Computed values

| compound | symmetry | case | theory | remark | result |
|---|---|---|---|---|---|
| La3Si2N3O4 | I-4m2 | neutral Cu interstitial, 60-atom cell | HSE06 | - | calculated widest gap near the Fermi level 2.095 eV; calculated gap between filled and empty levels 0.000 eV |
| Mo3WS2Te6 | Cm, monoclinic | neutral vacancy on the Te sublattice (VTe) (site 5 of 6), 24-atom simulation cell | HSE06 | doubtful | net spin moment of the cell 0.500 μB; largest spin moment on one atom 0.384 μB |
| RhLaSi2(100) surface | P21/m, monoclinic | film thickness 8.8 Å | r2SCAN+SOC | doubtful: it includes the strain energy of another functional's geometry | surface energy 1.30 J/m2 |
| AlScGe | Cmcm, orthorhombic | - | HSE06 | - | density of states within about 0.2 eV of the Fermi level 0.231 states/eV per atom |
| GaAu3Sr2 | Pmm2, orthorhombic | neutral vacancy on the Au sublattice (VAu) (next to 3 Au), 24-atom simulation cell | mBEEF | - | density of states within about 0.4 eV of the Fermi level 0.501 states/eV per atom |
| AlPtRuTi(110) surface | P4mm, tetragonal | film thickness 8.9 Å | GGA-PBEsol | - | density of states within about 0.2 eV of the Fermi level 0.341 states/eV per atom |
| SnIn2GeTe4 | P2/m, monoclinic | neutral vacancy on the Ge sublattice (VGe), pure-element reservoirs, 32-atom supercell | BLYP | doubtful: it includes the strain energy of another functional's geometry | formation energy -0.16 eV |
| wolframite-type magnesium wolframate | - | substitutional La impurity at the W site (LaW), 1/8 substitution | r2SCAN+rVV10 | - | substitution energy 5.27 eV |
| VTi3HfN5 | Cm, monoclinic | - | PBEsol+DMFT | - | largest lasting moment of a d shell in the paramagnet 0.816 μB; largest instantaneous moment of a d shell 1.952 μB |
| Sn3AuCa3Ge2(10-10) surface | P-62m, hexagonal | film thickness 6.5 Å | GGA-PBEsol | - | surface energy 0.65 J/m2 |
| Cd3Zn5S5Se3 | Pm | Bi substituting for Se (next to 3 Cd and 1 Zn), 1 in 6 | HSE06 | doubtful: it includes the strain energy of another functional's geometry | substitution energy 3.07 eV |
| Sr3PSb | Pmmn, orthorhombic | - | GGA-PBEsol | - | formation energy -1.06 eV/atom |
| InGa2TeSe2 | Cm | - | r2SCAN+D3(BJ) | - | calculated band gap 0.89 eV |
| Pt9InSn2 | P4/mmm | neutral Pt-on-Sn antisite, 24-atom cell | AM05 | - | density of states within about 0.4 eV of the Fermi level 0.813 states/eV per atom |
| In2Ti2N(11-20) surface | R-3m, rhombohedral | film thickness 7.8 Å | HSE06 | - | work function 3.55 eV |
| Ta2HfGe2(100) surface | P4/mbm, tetragonal | film thickness 6.9 Å | r2SCAN+SOC | - | density of states within about 0.2 eV of the Fermi level 0.760 states/eV per atom |
| Hg2Cd3S3Se2 | C2, monoclinic | - | OFR2 | doubtful: the gap is so narrow that the bands may be inverted | electron effective mass 0.04 m_e |
| Pt3U(0001) surface | P63/mmc, hexagonal | film thickness 5.0 Å | LDA | - | density of states within about 0.2 eV of the Fermi level 2.031 states/eV per atom; spin polarisation near the Fermi level 80.78 %; largest spin moment on one atom 1.413 μB |
| InCuAg2Se4 | I-42m, tetragonal | - | GGA-PBEsol | - | density of states within about 0.2 eV of the Fermi level 0.478 states/eV per atom; shear modulus (Hill average) 10.06 GPa; Young's modulus (Hill average) 28.43 GPa; elastic constant C11 91.27 GPa; elastic constant C12 88.50 GPa; elastic constant C13 28.08 GPa |
| Ru3Ir3Co | R3m | (11-20) surface, 4.0 Å film | GGA-PBEsol | - | density of states within about 0.2 eV of the Fermi level 1.284 states/eV per atom; spin polarisation near the Fermi level -12.93 %; largest spin moment on one atom 1.746 μB |
| PdFeTe2 | P-3m1 | - | PET-OMat-S (machine-learned potential) | - | elastic constant C44 26.90 GPa; Poisson's ratio (Hill average) 0.369; longitudinal speed of sound in a polycrystal 4.183 km/s; transverse speed of sound in a polycrystal 1.904 km/s; elastic Debye temperature 237.2 K |
| UO2 (uranous oxide) | Fm-3m, cubic | neutral vacancy on the U sublattice (VU), 24-atom simulation cell | GGA-PBEsol | - | mean outward shift of the defect site's first shell of neighbours 0.234 Å; largest shift of a host atom 0.234 Å |
| Ir2CuZn5 | I4/mmm | - | vdW-DF-C09 | doubtful | density of states within about 0.4 eV of the Fermi level 0.341 states/eV per atom |
| Ti7Sn4 | R-3m | (10-11) surface, 14.3 Å film | r2SCAN-L | - | calculated band gap 0.00 eV |